First-principles data

Calculations on IrZn4 (Im-3m) with DFT-r2SCAN yield a L* value of 69, a CIELAB a* of 5, a color parameter b* of 2 and a chroma C* of 6.
With DFT-r2SCAN, we obtain for Ni5GeP2 (Immm) an absorption cross section per unit volume of a small sphere in water from 400 to 700 nm of 21 μm²/μm³ and an absorption cross section per unit volume of a small sphere in water from 700 to 1350 nm of 5.6 μm²/μm³.
Calculations on ScNbNi2Sn2 (R3m) with DFT-r2SCAN yield a volume of 18 Å³/atom.
Calculations on Sr4Rh3C5 (C2/m) with DFT-r2SCAN yield a single-crystal elastic constant C44 of 29.8 GPa, a single-crystal elastic constant C55 of 60.6 GPa, a single-crystal elastic constant C66 of 13.6 GPa, a single-crystal elastic constant C15 of -11.2 GPa, a single-crystal elastic constant C25 of -2.3 GPa and a single-crystal elastic constant C35 of -16.5 GPa.
With DFT-r2SCAN, we obtain for SmRhSn (P-62m) a λ at the reflectance dip of 430 nm and a reflectance at the local minimum of the reflection spectrum of 45 %.
Calculations on K2PmSmS4 (P2/m) with r2SCAN+rVV10 shifted to the HSE06 gap yield a long-wavelength limit of the optical refractive index n∞ of 2.17, an optical permittivity ε_opt of 4.73, a n(589 nm) of 2.28, an optical birefringence (λ → ∞) of 0.116, a birefringence value (Δn) at λ = 589 nm of 0.148 and an Abbe's number of 14.
Calculations on La3Bi (Pm-3m) with r2SCAN+rVV10 yield a plasma frequency of 4.76 eV, a Fermi velocity vF (rms) of 4.94 ×10⁵ m/s and a ρ0 × λ of 11.3 ×10⁻¹⁶ Ω m².
With r2SCAN+rVV10, we obtain for K2UOS3 (Immm) an O 2p PDOS per atom integrated over occupied states of 4.4, an occupied O 2p band center relative to the valence band maximum of -3.94 eV, a S 3p PDOS per atom integrated over occupied states of 4.6 and an occupied S 3p band center relative to the valence band maximum of -1.39 eV.
Calculations on Mn2Nb3VO12 (Pc) with r2SCAN+U yield an electron density-of-states effective mass of 7.7 m0, an effective conduction band density of states (300 K) of 5.3e+20 cm^-3, an energy distance to the next-lowest conduction band with the same spin orientation of 0.00 eV, a separation between the spin-up and spin-down conduction band minima of 0.26 eV, an effective mass of holes of 10 m0 and a hole DOS mass mdh of 8.1 m0.
Calculations on YMgPt4 (F-43m) with DFT-r2SCAN yield a calculated electronic band gap of 0.0 eV.
Calculations on RbLi2ScBr6 (R-3) with DFT-HSE06 yield a calculated lowest direct bandgap of 4.74 eV, a calculated Eg (with SOC) of 4.47 eV and a calculated min. direct gap (incl. SOC) of 4.55 eV.
With r2SCAN+rVV10, we obtain for CaSnP (P4/nmm) a DOS(EF) of 0.23 per eV per atom.